Simulation summary

| Crystal | Space group | System | Method | Remark | Result |
|---|---|---|---|---|---|
| RuIn₃ intermetallic | No. 136 | - | N12 | doubtful: it includes the strain energy of another functional's geometry | formation energy -0.15 eV atom⁻¹ |
| Ru2CoNiSi4 | Cmmm | - | DFT (PBEsol) | - | lowest q = 0 optical phonon frequency ν_opt (minus sign if imaginary) 89.16 cm^-1 |
| Cd₆S₂SeTe₃ | No. 156 | +1% uniaxial strain along [0001] | HSE06 hybrid DFT | - | computed E_gap 0.91 eV |
| Ti₃VCrN₅ (titanium vanadium chromium nitride) | No. 160 | +2% biaxial strain in the (0001) plane, other dimensions held | HSE06 hybrid DFT | doubtful | ΔE vs. the undeformed cell 15.75 meV atom⁻¹; mean in-plane stress σ_∥ (positive = tensile) 13.13 GPa |